{"formula": "Cs2(O2)Cl", "sg": "No. 12", "xc": "r²SCAN+rVV10", "b-axis electron effective mass [m_e]": 3.2, "effective mass of electrons at an angle of 12° to the crystallographic c axis [m_e]": 7.3, "effective electron mass at 12° to the a* axis [m_e]": 25}
{"formula": "calcium manganese iodide (Ca3MnI8)", "sg": "No. 166", "xc": "r²SCAN+U+rVV10", "electron mass m* in the basal (ab) plane [m_e]": 0.47, "electron effective mass along [001] [m_e]": 2.2}
{"formula": "calcium manganese diphosphate (CaMnP2O7)", "sg": "No. 14", "xc": "r²SCAN+U", "electron mass 13° off the [101] direction [m_e]": 0.48, "b-axis electron effective mass [m_e]": 0.53, "effective electron mass m*e (∥ [10−1]) [m_e]": 0.56}
{"formula": "scandium gallium molybdenum oxide (ScGa2MoO6)", "sg": "No. 15", "xc": "r²SCAN+U", "effective electron mass at 8° to the a* axis [m_e]": 0.43, "b-axis electron effective mass [m_e]": 0.45, "effective mass of electrons at an angle of 8° to the crystallographic c axis [m_e]": 0.52}
{"formula": "CaCr2F12", "sg": "P-1", "xc": "r²SCAN+U+rVV10", "electron mass 16° off the [101] direction [m_e]": 8.0, "electron mass 21° off the [1−10] direction [m_e]": 11, "electron mass 19° off the [11−1] direction [m_e]": 25}
{"formula": "SrCa2ZnSe4", "sg": "Cmcm", "xc": "r²SCAN+rVV10", "a-axis electron effective mass [m_e]": 0.20, "b-axis electron effective mass [m_e]": 0.79, "electron effective mass along [001] [m_e]": 0.87}
{"formula": "lithium strontium plutonium selenide (LiSr2PuSe4)", "sg": "No. 10", "xc": "r²SCAN+rVV10", "b-axis electron effective mass [m_e]": 4.5}
{"formula": "Sr3Si2As4", "sg": "C2/c", "xc": "r²SCAN+rVV10", "b-axis electron effective mass [m_e]": 0.24, "electron mass 7° off the a-axis [m_e]": 0.38, "electron mass 7° off the ab-plane normal [m_e]": 2.9}
{"formula": "RbK3P2O7", "sg": "C2221", "xc": "r²SCAN", "electron effective mass along [001] [m_e]": 0.56, "b-axis electron effective mass [m_e]": 0.58, "a-axis electron effective mass [m_e]": 0.60}
{"formula": "NiCrO4", "sg": "Cmcm", "xc": "r²SCAN+U", "b-axis electron effective mass [m_e]": 2.4, "electron effective mass along [001] [m_e]": 2.8, "a-axis electron effective mass [m_e]": 6.1}
{"formula": "CsNpO2(CO3)", "sg": "P63/mmc", "xc": "r²SCAN", "electron mass m* in the basal (ab) plane [m_e]": 34}
{"formula": "magnesium nickel fluoride (MgNiF5)", "sg": "No. 14", "xc": "r²SCAN+U", "electron mass 3° off the a-axis [m_e]": 5.5, "b-axis electron effective mass [m_e]": 14}
{"formula": "iron aluminum selenide (FeAl2Se4)", "sg": "No. 82", "xc": "r²SCAN", "electron mass m* in the basal (ab) plane [m_e]": 7.4, "electron effective mass along [001] [m_e]": 3.2}
{"formula": "La7Ta3W4O30", "sg": "P-1", "xc": "r²SCAN", "electron mass 16° off the [1−1−1] direction [m_e]": 8.6, "electron mass 16° off the [111] direction [m_e]": 13, "electron mass 12° off the [01−1] direction [m_e]": 35}
{"formula": "C10H13AgO2S2", "sg": "P-1", "xc": "r²SCAN+rVV10", "electron mass 11° off the a-axis [m_e]": 3.4, "electron mass 12° off the [1−1−1] direction [m_e]": 4.1, "conduction-band effective mass 16° off the ac-plane normal [m_e]": 25}
{"formula": "sodium manganese neptunium sulfide (Na2MnNpS4)", "sg": "No. 10", "xc": "r²SCAN", "b-axis electron effective mass [m_e]": 2.3, "a-axis electron effective mass [m_e]": 8.5, "effective electron mass along c* [m_e]": 43}